Calculated properties

| formula | space group | functional | work function φ [eV] |
|---|---|---|---|
| (011)-oriented orthorhombic CuIr2Tm2 surface | Immm, orthorhombic | DFT-r2SCAN | 4.09 |